- ZnNiFeF6 [P4_2nm]: r2SCAN+U VBM offset between the two spin channels 1.80 eV, width of the fully spin-polarized energy window above the CBM 0.16 eV
- LiLaAmSbO6 [P-1]: r²SCAN VBM offset between the two spin channels 1.86 eV, width of the fully spin-polarized energy window above the CBM 2.41 eV
- NiMnF6 [R-3]: r2SCAN+U VBM offset between the two spin channels 0.28 eV, width of the fully spin-polarized energy window above the CBM 0.96 eV
- BaWF6 [C2/m]: r2SCAN+U VBM offset between the two spin channels 3.17 eV, width of the fully spin-polarized energy window above the CBM 0.99 eV
- C9H6Cu3O9 [P2_1/m]: r2SCAN+rVV10 VBM offset between the two spin channels 0.08 eV, width of the fully spin-polarized energy window above the CBM 0.99 eV
- V2Si2O7 [Fd-3m]: r2SCAN+U VBM offset between the two spin channels 1.28 eV, width of the fully spin-polarized energy window above the CBM 1.09 eV
- Na2CeNpCl8 [P-1]: r2SCAN+U VBM offset between the two spin channels 1.99 eV, width of the fully spin-polarized energy window above the CBM 0.85 eV
- NaBi2USe6 [R3]: r2SCAN+rVV10 VBM offset between the two spin channels 0.00 eV, width of the fully spin-polarized energy window above the CBM 0.45 eV
- TiVO4 [Pm]: r2SCAN+U VBM offset between the two spin channels 1.54 eV, width of the fully spin-polarized energy window above the CBM 0.41 eV
- CuAl2Cl8 [P2_1/c]: r2SCAN+U+rVV10 VBM offset between the two spin channels 0.03 eV, width of the fully spin-polarized energy window above the CBM 4.28 eV
- RbPb2PuBr8 [P2/m]: r2SCAN+U VBM offset between the two spin channels 0.52 eV, width of the fully spin-polarized energy window above the CBM 1.05 eV
- Mg31NiO32 [Pm-3m]: r2SCAN+U VBM offset between the two spin channels 0.36 eV, width of the fully spin-polarized energy window above the CBM 0.84 eV